Simulation summary

## Al$_{4}$CSO$_{3}$ (Cmc2$_{1}$)
LDA results
electron effective mass: 0.35 m_e

## Ti$_{2}$GeN (P6$_{3}$/mmc)
r2SCAN+rVV10 results
calculated band gap: 0.00 eV